Task: estimate the r2SCAN+D3(BJ) result for monoclinic ordered CuVSe₁.₅S₁.₅ [No. 6].
Answer: computed energy gap 0.0 eV

Q: What does DFT-HSE06 give for BaPbTiSe4 [P21/m]?
A: The computed energy gap is 2.6 eV.

Task: estimate the DFT (LDA) result for rhombohedral InGa₂BSb₄ [No. 160] (at 4 GPa).
Answer: computed energy gap 0.0 eV

Task: estimate the optPBE-vdW result for tetragonal Ti₃Mo₄ [No. 139].
Answer: computed energy gap 0.0 eV

Q: What does DFT-HSE06 give for cubic Ir₇Cd [No. 225] (on the lattice of Ir7Ga)?
A: The computed energy gap is 0.0 eV.

Q: What does DFT-HSE06 give for cubic caesium hydride [No. 221] (+3% biaxial strain in the (111) plane, other dimensions held)?
A: The computed energy gap is 3.6 eV.
Measurements on CsH (Fm-3m) find a band gap of 4.4 eV (at zero pressure).

Task: estimate the DD-PBE0 result for orthorhombic C₁₀H₄F₂O₂S [No. 62] (at 6 GPa).
Answer: computed energy gap 4.9 eV

Q: What does DFT-HSE06 give for triclinic ordered Ta₀.₅Nb₀.₅As₀.₂₅P₁.₇₅ [No. 1]?
A: The computed energy gap is 0.0 eV.

Q: What does MS0 give for trigonal CsMnFeO₆ [No. 149]?
A: The computed energy gap is 0.4 eV.

Q: What does AM05 give for tetragonal Sb₂B₃N₅ [No. 119]?
A: The computed energy gap is 0.0 eV.

Task: estimate the TPSS result for orthorhombic ordered Zn₀.₆Hg₀.₄S₀.₈Te₀.₂ [No. 44] (remark: doubtful: the gap is so narrow that the bands may be crossed or inverted).
Answer: computed energy gap 0.0 eV

Task: estimate the DFT-HSE06 result for orthorhombic LaNi₃PtGa₆ [No. 38].
Answer: computed energy gap 0.0 eV

Task: estimate the DFT-PBEsol result for tetragonal MnFePd₂Ni₄ [No. 123] (+0.5% biaxial strain in the (001) plane).
Answer: computed energy gap 0.0 eV

Q: What does r2SCAN0 give for F [Fmmm]?
A: The computed energy gap is 7.4 eV.

Q: What does DFT-HSE06 give for orthorhombic MgMnO₃ [No. 63] (remark: not the ground state)?
A: The computed energy gap is 2.8 eV.

Q: What does PBEsol+D3(BJ) give for trigonal Mg₂Hg₄SSe₅ [No. 156] (-2% biaxial strain in the (0001) plane)?
A: The computed energy gap is 0.0 eV.